orthorhombic In3AlAs4 (space group #38), neutral V_As (next to 2 Al and 2 In), 32-atom supercell, referenced to the pure elements
functional: DFT-HSE06
remark: doubtful: it includes the strain energy of another functional's geometry
E_f: 3.63 eV

SrRu2SiP (space group I4mm), (100) surface, 6.2 Å film
functional: DFT-PBEsol
calculated Eg: 0.00 eV

hexagonal AuCu5 (space group #189)
functional: PET-MAD-S 1.6 (machine-learned potential)
cell volume per atom: 12.6 Å³/atom

Ca2Ir3PdGe4 (space group P-4m2), neutral B interstitial, 30-atom cell
functional: DFT-r2SCAN
DOS within ~0.4 eV of EF: 0.450 states/eV per atom

trigonal TiWCo8Al2 (space group #156), neutral Co_Al (next to 3 Al, 12 Co and 1 Ti), 36-atom supercell, referenced to the pure elements
functional: DFT-PBEsol
E_f: 1.25 eV

rhombohedral AgCuF6 (space group #148)
functional: DFT-r2SCAN
remark: doubtful: two programs disagree under PBEsol
calculated ε(lowest unoccupied) − ε(highest occupied): 1.020 eV

ZnO2 (space group Pa-3), (110) surface, 6.9 Å film
functional: DFT-PBEsol
specific surface energy: 1.31 J/m²

orthorhombic KSrNb2O6 (space group #65)
functional: PBEsol+DMFT
highest long-lived on-site d-electron moment in the paramagnetic (PM) phase: 0.112 μB
largest instantaneous d-electron local moment: 1.420 μB

Pt2PdB (space group Cmcm)
functional: MACE-MPA-0 (machine-learned potential)
remark: without LO-TO splitting
maximum zone-center phonon frequency (no LO-TO splitting): 462 cm⁻¹

monoclinic PdAu3In (space group #15), Al_In, 1/6 substitution
functional: DFT-r2SCAN
unit-cell parameter a: 4.091 Å
unit cell dimension b: 21.44 Å
lattice parameter c: 3.949 Å
mean dopant–neighbour distance over the 12 closest atoms: 2.850 Å
atomic volume change ΔΩ/Ω0: -1.091 %

orthorhombic Ag2GeS3 (space group #44), (0 1 0) surface, 11.6 Å slab
functional: DFT (LDA)
DOS within ~0.2 eV of EF: 0.092 states/eV per atom

tetragonal Pd12AuBi3 (space group #123), Zn_Pd (site 2 of 5), 1/24 substitution
functional: BEEF-vdW
DOS within ~0.4 eV of EF: 0.600 states/eV per atom